Calculated properties

Be3CdSeTe3 (Amm2, no. 38) by mBEEF => hole eff. mass (directional harmonic avg.) 0.332 m₀